Crystal & Symmetry & System & Functional & Remark & Result \\
\hline
reaction BH$_{3}$* + Cl* → BH$_{2}$* + HCl* on Rh(111) precovered with 4.0 Cl per nm² & - & slab area 1.01 × 10⁻¹⁴ cm² per cell & RPBE//rev-vdW-DF2 & an adsorbed state may be short-lived; only an estimate, as no saddle converged; the top lies below the separated reactants or products & reverse E$_{a}$ relative to isolated adsorbed products -0.05 eV \\
neutral F atom interacting with a neutral I atom in vacuum & - & sign convention: + for a positive I end, state: lowest found & scalar-relativistic r²SCAN & - & dipole moment at R = 1.1 Å -2.70 D; dipole moment at R = 1.2 Å -2.19 D; dipole moment at R = 1.3 Å -1.62 D; dipole moment at R = 1.4 Å -1.01 D; dipole moment at R = 1.5 Å -0.40 D; dipole moment at R = 1.6 Å 0.18 D \\
AP-stacked bilayer SnSe$_{2}$ along the sliding path from AbC AcB to AbC BaC & - & strain: -2% biaxial, stacking order: bottom → top, anions: uppercase & r²SCAN+rVV10 & not checked against measurements & max. interlayer shear stress 329 MPa; 2D elastic tensor component C$_{11}$ of one layer 83.1 N/m; 2D elastic tensor component C$_{12}$ of one layer 22.4 N/m \\
amorphous In-Ga oxide (In:Ga = 1:5) & - & O atom (neighbours Ga at 1.84 Å (which has 5 O), Ga at 1.86 Å (4 O), Ga at 2.06 Å (5 O); 2.51 Å from the defect) at interstitial H (charge -1; as H on metal; nearest metals Ga at 1.6 Å, Ga at 2.6 Å, Ga at 3.1 Å, Ga at 3.2 Å and Ga at 3.3 Å) & r²SCAN ΔSCF & not checked against measurements; a learned potential made the glass; usually not the lowest form at this charge; without the cell's charged background, about 0.2 eV higher per unit of positive charge & O 1s core-level binding energy shift relative to the O average in the defect-free film -0.16 eV \\
the reaction CH2C(C)NC* → CH2CC* + CN* on Co/Si-terminated CoSi(100) & - & - & r²SCAN+rVV10//rev-vdW-DF2 & not checked against measurements; the slab's lower magnetic state isn't used & reaction energy with each species adsorbed separately 0.39 eV \\
wurtzite Al0.83Sc0.17N with Y on 4.17% of the cation sites & - & stress-free, one quasi-random Al38Sc8Y2N48 cell & DFT-LDA & - & longitudinal wave velocity along the c axis at constant electric displacement 9.26 km s⁻¹ \\
Cu & #225 & Cl_Cu-N_i pair, 108 atoms in the defect-free supercell & PBEsol on rescaled r²SCAN geometries & not checked against measurements; only an order of magnitude, with no vibrational entropy & log10 of the equilibrium association constant K = [XY]/([X][Y]) in dilute solution at 100 °C (pair and free-solute concentrations per host atom) 4.6; log10 of the equilibrium association constant K = [XY]/([X][Y]) in dilute solution at 400 °C (pair and free-solute concentrations per host atom) 3.0 \\
amorphous In-Ga-Zn oxide (In:Ga:Zn = 5:1:6) & - & Zn atom (bonded to 4 O; 3.46 Å from the defect) at an O vacancy (charge +2; the missing O was bonded to 2 In and 1 Zn; nearest metals Zn at 2.1 Å, In at 2.4 Å, In at 2.4 Å, Zn at 3.0 Å and In at 3.3 Å) & HSE06 on r²SCAN geometries & such values missed their lab check; a learned potential made the glass; includes a lasting rearrangement of the glass & C_Q(⁶⁷Zn) 18.3 MHz \\